DFT (r2SCAN) predicts that Cu3Sb (P-3) has a magnetic moment of 0.00 μ_B/atom.
r2SCAN+rVV10 gives Cs10LiBiCu4Nb4Te20 (C2) a formation enthalpy of -0.80 eV atom⁻¹.
DFT (r2SCAN) predicts that MoReN (No. 186) has a cell volume per atom of 11.7 Å³ per atom.
hybrid DFT (HSE06) predicts that GaAl$_{2}$Te$_{3}$ (No. 12) has a calculated direct gap E$_{g}$^dir of 2.04 eV.
DFT (r2SCAN) gives TaNiPd$_{4}$Au$_{4}$ (No. 12) a magnetic moment of 0.00 μ_B/atom.
DFT (r2SCAN) predicts that Sr$_{2}$PbHfSi$_{2}$O$_{10}$ (No. 2) has a theoretical density of 5.94 g/cc, an energy relative to competing phases of 9 meV atom⁻¹ and an energy of cohesion of 6.09 eV atom⁻¹.
r2SCAN+rVV10 predicts that InNbMoO$_{7}$ (No. 147) has a bulk modulus of 57 GPa.
DFT (r2SCAN) predicts that La$_{4}$Ta$_{2}$O$_{11}$ (No. 86) has a cell volume per atom of 14.7 Å³ per atom.